Simulation summary

crystal, case, theory, remark, result
gas-phase reaction HfCl4 + SiH3OH → Hf(OSiH3)Cl3 + HCl, "second reactant: a molecular model of a lone silanol, in its smallest model; surface modeled: silica", PW6B95-D3(BJ)//ωB97X-D3(BJ), not checked against measurements, ΔH_rxn at 298 K -13.6 kJ/mol
gas-phase reaction WO2 → WO + O, -, rev-vdW-DF2//PBE0-D3(BJ), not checked against measurements; spin-orbit coupling is treated only roughly; a ground state's spin is unsure, enthalpy of reaction at 298 K 724.9 kJ/mol
gas-phase reaction Hf(NHEt)(NMe2)3 → HfH(NMe2)3 + HN=CHMe, -, PBE0-D3(BJ), not checked against measurements, "enthalpy of reaction at 298 K 189.0 kJ/mol; ΔS(298 K, 1 bar) for the reaction 157 J/(mol K)"
gas-phase reaction [CH3][N]1[SiH]2[N]([CH3])[C]12[CH3] → [CH3][N]1[Si]2[N]([CH3])[C]12[CH3] + H, -, r2SCAN+rVV10//PBE0-D3(BJ), not checked against measurements, enthalpy of reaction at 298 K 288.3 kJ/mol
gas-phase reaction MgBr2 + H2O → MgBr(OH) + HBr, -, PBE0-D3(BJ), not checked against measurements, "enthalpy of reaction at 298 K 87.3 kJ/mol; ΔS(298 K, 1 bar) for the reaction 16 J/(mol K)"
gas-phase ligand exchange between Al(C2H5)3 and SiH2Cl2 to form Al(C2H5)2Cl and SiH2ClCH2CH3, -, CCSD(T)//ωB97X-D3(BJ), not checked against measurements, ΔH_rxn at 298 K -96.4 kJ/mol
gas-phase reaction TiCl3(NHEt) → TiCl3(NH2) + C2H4, -, ωB97M-V//PBE0-D3(BJ), not checked against measurements, enthalpy of reaction at 298 K 81.7 kJ/mol; Gibbs free energy change of the reaction at 298 K and 1 bar 33 kJ/mol; Gibbs free energy change of the reaction at 500 K and 1 bar -3 kJ/mol; Gibbs free energy change of the reaction at 700 K and 1 bar -38 kJ/mol
Zn(CH3CH)(C2H5) + CH4 abstraction channel of the gas-phase Zn(C2H5)2 + CH3 reaction, -, CCSD(T)//ωB97X-D3(BJ), -, ΔH_rxn at 298 K -37.3 kJ/mol
gas-phase reaction CH3N(CH3)CH2CH2NCH2 → CH3N(CH3)CHCH2 + CH2NH, -, r2SCAN+rVV10//PBE0-D3(BJ), not checked against measurements, enthalpy of reaction at 298 K 55.9 kJ/mol
gas-phase reaction InEt3 → InHEt2 + C2H4, -, ωB97M(2)//PBE0-D3(BJ), not checked against measurements, enthalpy of reaction at 298 K 99.9 kJ/mol
gas-phase reaction NbHF4 → NbF3 + HF, -, CCSD(T)//PBE0-D3(BJ), not checked against measurements; a ground state's spin is unsure, enthalpy of reaction at 298 K 218.3 kJ/mol
gas-phase reaction SiH3OC(CF3)(CHC(CF3)(O)) → Hhfac + SiH2, Hhfac: hexafluoroacetylacetone (enol), RPBE//PBE0-D3(BJ), not checked against measurements, enthalpy of reaction at 298 K 235.1 kJ/mol
gas-phase reaction SiH3(NEt2) → SiH4 + EtN=CHMe, -, ωB97M-V//PBE0-D3(BJ) in PySCF, not checked against measurements, enthalpy of reaction at 298 K 113.9 kJ/mol
gas-phase reaction TaCl5 + NH3 → TaCl4(NH2) + HCl, -, r2SCAN-D4//PBE0-D3(BJ), not checked against measurements, enthalpy of reaction at 298 K 19.6 kJ/mol
gas-phase reaction Rh(allyl)(cod) + NH3 → Rh(NH2)(cod) + propene, "cod: 1,5-cyclooctadiene", ωB97M-V//PBE0-D3(BJ), not checked against measurements, enthalpy of reaction at 298 K 109.7 kJ/mol; Gibbs free energy change of the reaction at 298 K and 1 bar 97 kJ/mol; Gibbs free energy change of the reaction at 500 K and 1 bar 89 kJ/mol; Gibbs free energy change of the reaction at 700 K and 1 bar 80 kJ/mol
the gas-phase reaction AlH2Cp → AlH2 + Cp, -, optB88-vdW//PBE0-D3(BJ), not checked against measurements, enthalpy of reaction at 298 K 310.2 kJ/mol
the gas-phase reaction ZnHBr → Zn + HBr, -, ωB97M(2)//PBE0-D3(BJ), not checked against measurements, enthalpy of reaction at 298 K 133.4 kJ/mol
gas-phase ligand exchange between B(CH3)3 and SiH2Cl2 to form BCl(CH3)2 and SiH2ClCH3, -, r2SCAN-D4//ωB97X-D3(BJ), not checked against measurements, ΔH_rxn at 298 K -11.0 kJ/mol
gas-phase reaction MoO2Br2 + SiF(OSiH3)3 → MoO(OSi(OSiH3)3)Br2F, second reactant: a molecular model of a fluoride; surface modeled: silica, PW6B95-D3(BJ)//ωB97X-D3(BJ), "not checked against measurements; the new group bends back onto the metal, which a surface may not allow", ΔH_rxn at 298 K -10.2 kJ/mol
gas-phase reaction MgEt2 → MgHEt + C2H4, -, ωB97M(2)//PBE0-D3(BJ), not checked against measurements, enthalpy of reaction at 298 K 96.0 kJ/mol
the gas-phase protolysis In(CH3)3 + N2H4 → In(NH2NH)(CH3)2 + CH4, -, PBE0-D3(BJ)//ωB97X-D3(BJ), -, ΔH_rxn at 298 K -43.0 kJ/mol
gas-phase ligand exchange between MoF6 and AlH(CH3)2 to form MoHF5 and Al(CH3)2F, -, ωB97M-V//ωB97X-D3(BJ), not checked against measurements, ΔH_rxn at 298 K -84.3 kJ/mol; ΔG of reaction at 100 °C and 1 bar -93.8 kJ/mol; ΔG of reaction at 200 °C and 1 bar -96.2 kJ/mol; ΔG of reaction at 300 °C and 1 bar -98.5 kJ/mol; ΔG of reaction at 400 °C and 1 bar -100.8 kJ/mol
gas-phase reaction Al(EtCp)Cl2 → AlHCl2 + cyclo[C(CHCH3)CHCHCHCH], -, r2SCAN+rVV10//PBE0-D3(BJ), not checked against measurements, enthalpy of reaction at 298 K 195.0 kJ/mol
the gas-phase reaction Hf(CH3O)3Cp + C6H5OH → Hf(OC6H5)(CH3O)2Cp + CH3OH, "second reactant: a molecular model of a phenolic hydroxyl; surface modeled: an oxidised carbon mask, or a resist", PW6B95-D3(BJ)//ωB97X-D3(BJ), not checked against measurements, ΔH_rxn at 298 K -11.9 kJ/mol
gas-phase reaction SiBr2(CH3)2 → SiBr(CH2)(CH3) + HBr, -, CCSD(T)//PBE0-D3(BJ), not checked against measurements, enthalpy of reaction at 298 K 319.9 kJ/mol
gas-phase reaction AlCl2(O2CH) → AlHCl2 + CO2, -, ωB97M-V//PBE0-D3(BJ), not checked against measurements, enthalpy of reaction at 298 K 175.6 kJ/mol; Gibbs free energy change of the reaction at 298 K and 1 bar 129 kJ/mol; Gibbs free energy change of the reaction at 500 K and 1 bar 98 kJ/mol; Gibbs free energy change of the reaction at 700 K and 1 bar 66 kJ/mol
gas-phase reaction InMe2(iPr) → InHMe2 + propene, -, ωB97M(2)//PBE0-D3(BJ), not checked against measurements, enthalpy of reaction at 298 K 81.9 kJ/mol
the gas-phase silylation TiF4 + SiHCl3 → Ti(SiCl3)F3 + HF, -, CCSD(T)//ωB97X-D3(BJ), not checked against measurements, ΔH_rxn at 298 K 190.6 kJ/mol
gas-phase ligand exchange between HfCl4 and SiH2Cl2 to form HfHCl3 and SiHCl3, -, ωB97M-V//ωB97X-D3(BJ), not checked against measurements, ΔH_rxn at 298 K 100.1 kJ/mol; ΔG of reaction at 100 °C and 1 bar 96.6 kJ/mol; ΔG of reaction at 200 °C and 1 bar 95.4 kJ/mol; ΔG of reaction at 300 °C and 1 bar 94.0 kJ/mol; ΔG of reaction at 400 °C and 1 bar 92.6 kJ/mol
formation of Rh(CO)4 and H2 from RhH(CO)4 and a free H atom via gas-phase abstraction, -, PW6B95-D3(BJ)//ωB97X-D3(BJ), the same calculation in ωB97M-V missed its lab check on transition metals' reaction enthalpies, ΔH_rxn at 298 K -158.2 kJ/mol
the gas-phase oxidative addition NbCp(CO)3 + HCl → NbHCpCl(CO)3, -, r2SCAN-D4//ωB97X-D3(BJ), the same calculation in ωB97M-V missed its lab check on transition metals' reaction enthalpies, ΔH_rxn at 298 K -153.1 kJ/mol
gas-phase reaction ZnMe(nBu) → ZnHMe + C4H8, C4H8: 1-butene, CCSD(T)//PBE0-D3(BJ), not checked against measurements, enthalpy of reaction at 298 K 102.1 kJ/mol